Computed values

## HfTiVS6 [No. 156], constrained to the HfTiVSe6 lattice
DFT-LDA results
magnetic moment: 0.11 Bohr magnetons per atom

## Ba2RuHgO6 [Fm-3m]
LAK results
theoretical E_gap: 0.00 eV

## Ca2ZrO2Se2 [I4/mmm]
SevenNet-0 (machine-learned potential) results
frequency of the lowest Γ-point optical mode (negative values denote imaginary frequencies): -66.55 cm^-1

## TiV3W8 [No. 115]
DFT-LDA results
magnetic moment: 0.06 Bohr magnetons per atom

## Cd3Zn2Te5 [Cm]
r²SCAN results
electron effective mass: 0.10 mₑ

## YCrGa5 [P4/mmm], spins ferromagnetic
rMS-RPBEl results
ΔEf: -0.34 eV per atom

## ullmannite-type IrBiSe, +0.8% [111] uniaxial strain
HSE results
a: 6.315 Å
density: 12.66 g/cm^3
mean nearest-neighbor separation: 2.595 Å
shortest Se nearest-neighbour distance: 2.544 Å
longest Se bond length in the first coordination shell: 2.734 Å
average lateral strain: -0.212 %
measured: unstrained IrBiSe (pyrite type, P213): a = 6.29 Å (298 K, ordered), density = 12.82 g/cm³ (298 K, ordered, X-ray density)

## CuV2O6 (copper(II) metavanadate) [No. 2]
TASK results
magnetic moment: 0.11 Bohr magnetons per atom

## Zn6SSe2Te3 [No. 6], biaxial ε∥ = +1.5%, (001) plane
Stillinger-Weber (force field) results
E_strain: 5.011 meV/atom
direction-averaged in-plane stress σip (positive for tension): 2.038 GPa

## Mn3WO8 [No. 3]
SevenNet-l3i5 (machine-learned potential) results
remark: not the ground state; without LO-TO splitting
highest Γ-point phonon frequency: 735 cm^-1

## Ti2CdBr4 [No. 12]
SOGGA results
K0: 17 GPa

## MgHgCdS3 [No. 156]
GGA-PBEsol results
ΔEf: -0.73 eV per atom